DFT results

At the r2SCAN level, Sc₂NI (P6₃/mmc, no. 194) shows a crystallographic density D_x of 5.37 g/cm^3, a decomposition energy (negative if stable) of 261 meV atom⁻¹, a cohesive energy (E_coh) of 4.86 eV atom⁻¹ and a density of states at the Fermi level of 0.32 per eV per atom.

According to r2SCAN, barium tetraborate (Pnma, no. 62) has a hole self-trapping energy of 0.73 eV and a depth of the hole polaron level of 2.07 eV.

According to HSE06 with spin-orbit coupling where it matters, over all directions, Si(SO₄)₂ (P2₁/c, no. 14) (carriers: electrons) has a m_e* of 0.58 m_e.

At the RPA, on RPBE's structures level, the Pd₄Ag₃Hg(110) surface (C2/m, no. 12) (sites: 1) shows a RPA adsorption energy of O of 1.53 eV, an OH adsorption energy E_ads calculated within the random-phase approximation (RPA) of 0.50 eV and a RPA relative adsorption energy E_ad(O) − E_ad(OH) of 1.02 eV.

According to r2SCAN, Ba8Sr7Pb(O2)16 (P1) has an E_form of -1.98 eV atom⁻¹.

At the r²SCAN+rVV10 level, gallium(III) telluride (P4₂/mnm, no. 136) shows a mean surface energy of the equilibrium morphology of 0.38 J/m2, a dominant facet family's share of the equilibrium crystal shape (ECS) area of 59 %, an ECS flatness of 1.04, an elongation of the crystal's equilibrium form of 1, a sphericity of the equilibrium crystal shape of 0.94 and a formation energy ΔE_f for a 5 nm crystallite of -0.252 eV atom⁻¹.

At the r2SCAN level, Li₅Ni₃N₃ (P6̄2m, no. 189) shows a decomposition energy (negative if stable) of -44 meV atom⁻¹ and a density of states at the Fermi level of 0.30 per eV per atom.

At the revTPSS level, Ba₂Al₉ (Cmcm, no. 63) shows a volume per atom of 22.4 Å3/atom.

At the r2SCAN level, Rh₁₄Pt₁₁Sn₃ (C2/m, no. 12) shows a volume per atom of 15.0 Å3/atom.

At the a fit to the RPA's screening (on r²SCAN's bands) level, Ba3MgCdAs2Se2 (R3m) shows an inverse screening length of 1.17 Å⁻¹.

According to the study of adsorption in BEEF-vdW (on RPBE's structures), the Ti₄GeSi₇(312) surface (I2₁2₁2₁, no. 24) has a BEEF-vdW ensemble uncertainty in the H adsorption energy of 0.06 eV, a BEEF-vdW ensemble uncertainty in the N adsorption energy of 0.24 eV and a Bayesian error estimate (BEEF-vdW) for the difference in hydrogen and nitrogen adsorption energies of 0.25 eV.

At the r2SCAN level, EuGa₁₄SiAs₁₆ (I4̄2m, no. 121) shows a crystallographic density D_x of 5.19 g/cm^3, a decomposition energy (negative if stable) of 79 meV atom⁻¹ and a cohesive energy (E_coh) of 3.31 eV atom⁻¹.